First-principles data

* Σ25 (534)[11-2] symmetric tilt grain boundary in bcc Mo: r2SCAN meta-GGA shortest Mo-Mo contact 2.48 Å